According to DFT-r2SCAN, Na2HoWO4(PO4) (Ibca) has an electron density of states mass of 4.9 m_e, an effective density of conduction states at 300 K of 2.7e+20 per cm³, a distance to the next conduction band of 0.00 eV, a hole mass of 12 m_e, a hole density of states mass of 15 m_e and an effective density of valence states at 300 K of 1.4e+21 per cm³.
According to DFT-r2SCAN, ZnNa2SiS4 (I-4) has an electron density of states mass of 0.32 m_e, an effective density of conduction states at 300 K of 4.4e+18 per cm³, a distance to the next conduction band of 0.41 eV, a hole mass of 2.7 m_e, a hole density of states mass of 7.3 m_e and an effective density of valence states at 300 K of 5e+20 per cm³.
At the r2SCAN+U+rVV10 level, MnMgCsCl6 (C2) shows an electron density of states mass of 6.6 m_e, an effective density of conduction states at 300 K of 4.2e+20 per cm³, a distance to the next conduction band of its spin of 4.76 eV, a distance to the conduction bottom of the other spin of 2.61 eV, a hole mass of 12 m_e and a hole density of states mass of 5.9 m_e.
According to DFT-r2SCAN, LaRhB2O6 (R-3) has an electron density of states mass of 4.9 m_e, an effective density of conduction states at 300 K of 2.7e+20 per cm³, a distance to the next conduction band of 0.48 eV, a hole mass of 3.1 m_e, a hole density of states mass of 6.9 m_e and an effective density of valence states at 300 K of 4.5e+20 per cm³.
According to DFT-r2SCAN, Zn2Si2As3P (C2) has an electron density of states mass of 0.73 m_e, an effective density of conduction states at 300 K of 1.6e+19 per cm³, a distance to the next conduction band of 0.19 eV, a hole mass of 0.35 m_e, a hole density of states mass of 0.43 m_e and an effective density of valence states at 300 K of 7e+18 per cm³.
At the r2SCAN+U level, CrSmTeO6 (P-31c) shows an electron density of states mass of 0.93 m_e, an effective density of conduction states at 300 K of 2.3e+19 per cm³, a distance to the next conduction band of its spin of 0.00 eV, a hole mass of 5.3 m_e, a hole density of states mass of 6.2 m_e and an effective density of valence states at 300 K of 3.8e+20 per cm³.
According to r2SCAN+U, CoRbAsO4 (R-3) has an electron density of states mass of 0.44 m_e, an effective density of conduction states at 300 K of 7.4e+18 per cm³, a distance to the next conduction band of its spin of 0.34 eV, a hole mass of 12 m_e, a hole density of states mass of 11 m_e and an effective density of valence states at 300 K of 8.7e+20 per cm³.
According to r2SCAN+rVV10, Fr3NaCl4 (Amm2) has an electron density of states mass of 0.40 m_e, an effective density of conduction states at 300 K of 6.3e+18 per cm³, a distance to the next conduction band of 1.27 eV, a hole mass of 5.8 m_e, a hole density of states mass of 13 m_e and an effective density of valence states at 300 K of 1.1e+21 per cm³.
According to r2SCAN+U, Ta3TiO6 (R-3) has an electron density of states mass of 8.6 m_e, an effective density of conduction states at 300 K of 6.3e+20 per cm³, a distance to the next conduction band of 0.24 eV, a hole mass of 2.9 m_e, a hole density of states mass of 4.6 m_e and an effective density of valence states at 300 K of 2.5e+20 per cm³.
At the r2SCAN+rVV10 level, C5H2Cl3N (P21/c) shows an electron density of states mass of 3.8 m_e, an effective density of conduction states at 300 K of 1.8e+20 per cm³, a distance to the next conduction band of 0.00 eV, a hole mass of 4.8 m_e, a hole density of states mass of 7.2 m_e and an effective density of valence states at 300 K of 4.9e+20 per cm³.
According to DFT-r2SCAN, MnCuIO6 (P42nm) has an electron density of states mass of 6.2 m_e, an effective density of conduction states at 300 K of 3.9e+20 per cm³, a distance to the next conduction band of its spin of 0.07 eV, a hole mass of 3.8 m_e, a hole density of states mass of 5.1 m_e and an effective density of valence states at 300 K of 2.9e+20 per cm³.
According to r2SCAN+U, RaCrP2O8 (C2/m) has an electron density of states mass of 2.0 m_e, an effective density of conduction states at 300 K of 7.3e+19 per cm³, a distance to the next conduction band of its spin of 3.04 eV, a distance to the conduction bottom of the other spin of 2.33 eV, a hole mass of 3.4 m_e and a hole density of states mass of 4.3 m_e.